First-principles data

a-HfO2 slab with 6.7 surface OH per nm², reaction O-H* + HfCl4 → O-HfCl3* + HCl at a full inhibitor layer of benzoic acid (bound by PhCOOH + OH* → C7H5O2* + H2O; 5.0 per nm²), less one molecule per cell,, 1.19 nm² cell by r2SCAN+rVV10 (remark: not checked against measurements; a higher saddle may lie on the way; a surface atom is drawn up, over an unknown barrier; an unconfirmed saddle; one patch of a glass that a learned potential made; the inhibitors move aside, over an unknown barrier) => TS energy relative to separated reactants 0.20 eV, activation barrier from the adsorbed state 0.73 eV, transition-state energy difference between the inhibited and uninhibited surfaces (inhibited − uninhibited, each at its best site) 1.84 eV